HSE06+D3 gives SmPd₂Al₃ in P6/mmm a θ_D of 416 K.